formula  space group  method  result
Eu-Ir-Sn compound EuIrSn2  Cmcm, #63  r2SCAN meta-GGA  average Bader volume of Eu 20.0 Å^3; average Bader volume of Ir 25.2 Å^3; average Bader volume of Sn 23.7 Å^3
NaAt·2H2O  P-1  r2SCAN+rVV10  average Bader volume of Na 9.0 Å^3; average Bader volume of O 20.3 Å^3; average Bader volume of H 2.9 Å^3; average Bader volume of At 60.4 Å^3
Ce3Ru4Ge13 (cerium ruthenium germanide)  P42mc, #105  r2SCAN meta-GGA  average Bader volume of Ce 19.3 Å^3; average Bader volume of Ru 17.9 Å^3; average Bader volume of Ge 18.5 Å^3
Ti-Zn-Bi compound Ti8ZnBi2  C2/m, #12  r2SCAN meta-GGA  average Bader volume of Ti 15.2 Å^3; average Bader volume of Zn 21.1 Å^3; average Bader volume of Bi 30.7 Å^3
Pa-Mg-Ir compound Pa2MgIr2  P4/mbm, #127  r2SCAN meta-GGA  average Bader volume of Pa 21.3 Å^3; average Bader volume of Mg 9.2 Å^3; average Bader volume of Ir 26.8 Å^3
BaPd2SnAs  P4/nmm  r2SCAN meta-GGA  average Bader volume of Ba 24.9 Å^3; average Bader volume of Pd 21.3 Å^3; average Bader volume of Sn 23.3 Å^3; average Bader volume of As 21.6 Å^3
Sc6Zn23Ge (scandium zinc germanide)  Fm-3m, #225  r2SCAN meta-GGA  average Bader volume of Sc 11.7 Å^3; average Bader volume of Zn 16.1 Å^3; average Bader volume of Ge 27.0 Å^3
P2Te2O9  Cc  r2SCAN meta-GGA  average Bader volume of P 2.8 Å^3; average Bader volume of Te 15.5 Å^3; average Bader volume of O 15.0 Å^3
C15H15BrN4  P21/m, #11  r2SCAN+rVV10  average Bader volume of C 9.8 Å^3; average Bader volume of H 6.1 Å^3; average Bader volume of N 13.5 Å^3; average Bader volume of Br 43.4 Å^3
NaIn(PO4)F  C2/c  r2SCAN meta-GGA  average Bader volume of Na 8.7 Å^3; average Bader volume of In 11.1 Å^3; average Bader volume of P 2.8 Å^3; average Bader volume of O 16.2 Å^3; average Bader volume of F 13.3 Å^3
Li4PbNiO6 (lithium lead nickel oxide)  C2, #5  r2SCAN+U  average Bader volume of Li 3.0 Å^3; average Bader volume of Pb 13.4 Å^3; average Bader volume of Ni 6.7 Å^3; average Bader volume of O 13.6 Å^3
Cs3P7  P41  r2SCAN+rVV10  average Bader volume of Cs 40.5 Å^3; average Bader volume of P 29.5 Å^3
RaSrTa2O7 (radium strontium tantalum oxide)  Immm, #71  r2SCAN meta-GGA  average Bader volume of Ra 28.6 Å^3; average Bader volume of Sr 15.4 Å^3; average Bader volume of Ta 9.1 Å^3; average Bader volume of O 14.4 Å^3
Y3SiTe2  Immm, #71  r2SCAN+rVV10  average Bader volume of Y 16.7 Å^3; average Bader volume of Si 36.5 Å^3; average Bader volume of Te 39.9 Å^3
In2AlF5 (indium aluminum fluoride)  C2/c, #15  r2SCAN+rVV10  average Bader volume of In 25.2 Å^3; average Bader volume of Al 3.0 Å^3; average Bader volume of F 13.2 Å^3
Mg-Ni-Rh compound Mg2Ni3Rh  P63/mmc, #194  r2SCAN meta-GGA  average Bader volume of Mg 5.6 Å^3; average Bader volume of Ni 15.7 Å^3; average Bader volume of Rh 22.4 Å^3